DFT results

* IGZO (P2/m), missing O atom (V_O), ordered-cation cell, O site, neighbours 1 Ga + 3 In, d_avg = 2.15 Å, M = 0 μB (q = +2), M = 1 μB (q = +1), metastable at q = +1: HISS (remark: one charge is never the lowest (negative U); such values missed their lab check) Franck–Condon energy EFC in final charge state +2, from the ground-state geometry of initial charge state +1 1.13 eV, HR factor, q = +2, starting at the q = +1 geometry 42, effective phonon energy ħΩ in charge state +2, along the +2/+1 configuration coordinate 23 meV, effective phonon energy ħΩ in charge state +1, along the +2/+1 configuration coordinate 21 meV, 0 K emission peak width (FWHM) for capture of a VBM hole by the +1 charge state 0.47 eV
* m-hafnium oxide, C at the O position (C_O), O sublattice position coordinated by 4 Hf atoms, mean separation 2.20 Å, total spin magnetization 0 μB (charge state 0), 1 μB (charge state -1): HISS (remark: one charge is never the lowest (negative U); a lower electronic state was found; such values missed their lab check) Franck–Condon energy EFC in final charge state 0, from the ground-state geometry of initial charge state -1 2.06 eV
* α-quartz SiO2 (P3221), interstitial Ir, net spin 0 μB at charge -1 and 1 μB at charge -2, in a metastable form at charge -1: r2SCAN (remark: such values missed their lab check) Franck–Condon energy EFC in final charge state -1, from the ground-state geometry of initial charge state -2 1.26 eV, HR factor, q = -1, starting at the q = -2 geometry 49, effective phonon energy ħΩ in charge state -1, along the -1/-2 configuration coordinate 20 meV, Franck–Condon energy EFC in final charge state -2, from the ground-state geometry of initial charge state -1 1.47 eV, HR factor, q = -2, starting at the q = -1 geometry 56, effective phonon energy ħΩ in charge state -2, along the -1/-2 configuration coordinate 21 meV
* β-silicon nitride, P at the Si position (P_Si), overall spin moment 0 μB when the defect charge is -1, 1 μB when it is -2: r2SCAN (remark: it has rearranged away from the named sites; one charge is never the lowest (negative U); from an extrapolated curve; such values missed their lab check) Franck–Condon energy EFC in final charge state -2, from the ground-state geometry of initial charge state -1 1.52 eV, HR factor, q = -2, starting at the q = -1 geometry 37
* wurtzite gallium nitride, Mn at the Ga position (Mn_Ga), overall spin moment 2 μB when the defect charge is +2, 3 μB when it is +1: r2SCAN (remark: such values missed their lab check) Franck–Condon energy EFC in final charge state +2, from the ground-state geometry of initial charge state +1 0.58 eV, HR factor, q = +2, starting at the q = +1 geometry 11, effective phonon energy ħΩ in charge state +2, along the +2/+1 configuration coordinate 48 meV, Franck–Condon energy EFC in final charge state +1, from the ground-state geometry of initial charge state +2 0.66 eV, HR factor, q = +1, starting at the q = +2 geometry 12, effective phonon energy ħΩ in charge state +1, along the +2/+1 configuration coordinate 49 meV
* 4H-SiC (P63mc), interstitial Si, net spin 0 μB at charge +4 and 1 μB at charge +3, in a metastable form at charge +3: HSE06 (remark: one charge is never the lowest (negative U); an unsure charge correction; from an extrapolated curve; such values missed their lab check) Franck–Condon energy EFC in final charge state +3, from the ground-state geometry of initial charge state +4 0.23 eV, HR factor, q = +3, starting at the q = +4 geometry 3.3
* alpha-Al2O3 (R-3c), interstitial Rh, net spin 0 μB at charge -1 and 1 μB at charge -2: HISS (remark: the same atoms are lower as another defect; such values missed their lab check) Franck–Condon energy EFC in final charge state -1, from the ground-state geometry of initial charge state -2 1.88 eV, HR factor, q = -1, starting at the q = -2 geometry 50, effective phonon energy ħΩ in charge state -1, along the -1/-2 configuration coordinate 32 meV, effective phonon energy ħΩ in charge state -2, along the -1/-2 configuration coordinate 27 meV, 0 K emission peak width (FWHM) for capture of a VBM hole by the -2 charge state 0.66 eV
* diamond cubic silicon, Sb–Cl complex (Sb_Si–Cl_i), N↑ − N↓ equivalent to 1 μB at q = +1 and 0 μB at q = 0, higher-lying local minimum at q = 0: r2SCAN (remark: one charge is never the lowest (negative U); the pair isn't bound at some charges; from an extrapolated curve; such values missed their lab check) Franck–Condon energy EFC in final charge state 0, from the ground-state geometry of initial charge state +1 0.18 eV
* m-zirconia, Ca at the Zr position (Ca_Zr), overall spin moment 1 μB when the defect charge is -1, 0 μB when it is -2: HSE06 (remark: one charge is never the lowest (negative U); from an extrapolated curve; such values missed their lab check) Franck–Condon energy EFC in final charge state -1, from the ground-state geometry of initial charge state -2 1.18 eV, HR factor, q = -1, starting at the q = -2 geometry 28